Simulation summary

We ran r²SCAN ΔSCF on r²SCAN+rVV10 geometries on an O atom (in C3H9O4Si; bonded to O and Si; accepting an H bond from O) of the adsorbed product of the step O-SiHMe(OEt)* + O3 → O-SiMe(OEt)(OOOH)* (earlier: SiHMe(OEt)2 binds at O-H and loses OEt as EtOH) on α-cristobalite SiO2(101) with 4.9 single silanols per nm² (coverage 0.61 per nm²) (remark: its lab check passed, but had no case like this; the product may have lower forms; less sure, as electrons probably drifted into a level that the hole pulls down) and found that its binding energy E$_b$ of the oxygen 1s level with respect to the vacuum level of the surface without adsorbates (calibrated to one measured line) is 538.78 eV, its O 1s CLS relative to the substrate component is 0.81 eV and its O 1s XPS shift due to final-state effects, measured from the substrate's own peak is -0.60 eV.
When a surface O atom (bonded to 3 Hf; 3.9 Å below the adsorbate-free surface's top heavy atom) beside reacted WCl6 (split into Cl5W (on Hf and O) and Cl (on Hf)) on a-HfO$_2$ (6.7 OH/nm²) (θ = 0.84 nm⁻²) is calculated with HSE06 ΔSCF on r²SCAN+rVV10 geometries (remark: its lab check passed, but had no case like this; one small patch, and a learned potential made the glass; other products may be lower), the binding energy E$_b$ of the oxygen 1s level with respect to the vacuum level of the surface without adsorbates (calibrated to one measured line) is 534.14 eV and the O 1s CLS relative to the substrate component is -0.21 eV.